Formula, Symmetry, Method, Remark, Heat of formation [eV/atom]
NiZr2Y, "P4mm, No. 99", MS-PBEl, -, -0.15
TiNiIn5, P4/mmm, DFT-HSE06, -, -0.10
Cu2HOCl, "P4mm, No. 99", HSE06+D3(BJ), -, -0.53
TiMoCN, R-3m, N12, doubtful: it includes the strain energy of another functional's geometry, -0.63
BaBiO2I, I4mm, r²SCAN+D4, -, -2.02
Ir8MoCr, "P4/m, No. 83", DFT-r2SCAN, -, -0.16
WTlOI4, C2/m, DFT-HSE06, doubtful: it includes the strain energy of another functional's geometry, -0.70
MgAgInAl, Cm, DFT-r2SCAN, -, -0.05
In2CaTe4, "I4/m, No. 87", DFT-PBEsol, -, -0.58
HgSrC2O6, "R-3, No. 148", vdW-DF, doubtful: it includes the strain energy of another functional's geometry, -1.74
SnPb3Se3S, "Cm, No. 8", r²SCAN+rVV10, -, -0.62
ZrS, "P-62m, No. 189", DFT-HSE06, -, -1.55
CuIrTi, "Cmcm, No. 63", DFT-PBEsol, -, -0.49
AgTl4Br3I2, "C2/m, No. 12", rev-vdW-DF2, -, -0.86
Al4In2N3Sb3, "P3m1, No. 156", DFT-PBEsol, -, 0.02
Ag2Zn6B, "Fm-3m, No. 225", optB86b-vdW, -, 0.19
Ga2OsTi, "F-43m, No. 216", LAK, -, -0.26
In2Zr2N, "R-3m, No. 166", DFT-PBEsol, -, -0.95
Al2Ga4PSb5, "P3m1, No. 156", OFR2, -, -0.21
chalcopyrite GaInAs2, -, optB88-vdW, doubtful: it includes the strain energy of another functional's geometry, -0.26
Cu3In, Pm-3m, DFT-HSE06, doubtful: it includes the strain energy of another functional's geometry, -0.03
VP2, "C2/m, No. 12", r²SCAN+SOC, -, -0.66
La2LiO3H, "Immm, No. 71", DFT-r2SCAN, -, -2.79
Ru2CaC2, "Fddd, No. 70", OFR2, -, -0.16
PtPbS3Se, "C2/m, No. 12", DFT-HSE06, doubtful: it includes the strain energy of another functional's geometry, -0.23
RuV3, "Immm, No. 71", DFT-PBEsol, -, -0.30
Ga3Pd2, "P-3m1, No. 164", optB88-vdW, -, -0.49
In3GaAl2Sb6, P-4m2, PBEsol+D3(BJ), doubtful: it includes the strain energy of another functional's geometry, 0.00
CsAlC2S5O, P1, DFT-HSE06, -, -0.53
BiAlO2, "C2/m, No. 12", DFT-PBEsol, -, -1.94
Sr2AuAs, R-3m, vdW-DF3-opt1, -, -0.96
In2AuCu2, "P3m1, No. 156", DFT-r2SCAN, -, -0.11